First-principles data

compound & case & functional & remark & shortest O–Si bond [Å] & maximum O–Si bond length [Å] \\
\hline
dehydrated a-SiO$_2$ surface carrying free OH groups (1.4 per nm²) alongside strained, exposed Si atoms & surface O atom (bonded to 3 Si; 3.7 Å below the adsorbate-free surface's top heavy atom) beside reacted CO2 (inserted into a surface Si-O bond), coverage 0.69 × 10¹⁴ cm⁻² & r2SCAN+rVV10 & one small patch, and a learned potential made the glass; the surface is metastable, as it has a lower form; other products may be lower & 1.71 & 2.01 \\